Computed values

| Formula | System | Method | Remark | Result |
|---|---|---|---|---|
| uncovered Pt(111) substrate | one impact of a neutral 6.8 eV Xe atom, incident angle 45° (0° = normal), undeflected path 1.69 Å from one Pt and 0.41 Å from a second, both in the topmost layer, sample at 0 K, frame with the highest force on the projectile | RPBE on r2SCAN geometries | not checked against measurements; one trajectory, not a mean | E_pot relative to the resting slab plus the isolated projectile 2.85 eV |
| interstitially incorporated Ga in amorphous SiO2 | for q = +1, averaged over cells with only the lowest-energy site of each counted | DFT (r2SCAN) | this method missed its lab check; a learned potential made the glass | nearest-neighbour distance from Ga 2.44 Å |